Simulation summary

Task: estimate the r2SCAN on HSE06 geometries result for the nitrogen-vacancy pair (N_O–V_O) in monoclinic ZnGaInO4 [P2/m, #10] (Ga and Zn ordered in rows, charge 0, spin 1/2, on the O site with 2 Ga and 2 Zn at a mean 1.99 Å and the O site with 2 Ga and 2 Zn at a mean 2.03 Å, about C1 symmetry) (remark: this charge is never the stable one).
Answer: sum of Ga atomic spin populations 0.31 electrons, sum of In atomic spin populations 0.03 electrons, sum of N atomic spin populations 0.06 electrons, sum of O atomic spin populations 0.37 electrons and sum of Zn atomic spin populations 0.23 electrons